DFT results

With r2SCAN ΔSCF on r2SCAN+rVV10 geometries, we obtain for a surface Ge atom (bonded to Si and 2 Ge, and to O of the adsorbate; 3.3 Å below the adsorbate-free surface's top heavy atom) beside reacted O2 (split into O (on Si) and O (on Ge and Si)) on bare Si0.5Ge0.5(100), with buckled dimers (p(2×2)) (coverage 0.82 per nm²) (remark: one random arrangement of the alloy; a 3p hole stands in for the 3d one; other products may be lower) a Ge 3d5/2 core-level binding energy (CLBE, from the surface's pre-adsorption vacuum level, aligned to one measured peak) of 34.54 eV, a Ge 3d5/2 core-level shift with respect to the substrate line of 0.62 eV, an initial-state contribution to the substrate-referenced germanium 3d5/2 binding-energy shift of 0.54 eV and a final-state component of the Ge 3d5/2 CLS (referenced to the substrate line) of 0.08 eV. Calculations on a surface Ge atom (bonded to H and 3 Ge; 1.6 Å below the adsorbate-free surface's top heavy atom) beside reacted SiHCl3 (split into Cl3HOSi (with OH from the slab, with no bond to the surface) and H (on Ge)) on Ge(100)-(2×1), with one OH and one H on each dimer, and every OH on the same side of the row (coverage 0.78 per nm²) with r2SCAN ΔSCF on r2SCAN+rVV10 geometries (remark: its lab check passed, but had no case like this; a 3p hole stands in for the 3d one; other products may be lower) yield a Ge 3d5/2 core-level binding energy (CLBE, from the surface's pre-adsorption vacuum level, aligned to one measured peak) of 33.98 eV, a Ge 3d5/2 core-level shift with respect to the substrate line of 0.13 eV, an initial-state contribution to the substrate-referenced germanium 3d5/2 binding-energy shift of -0.05 eV and a final-state component of the Ge 3d5/2 CLS (referenced to the substrate line) of 0.18 eV.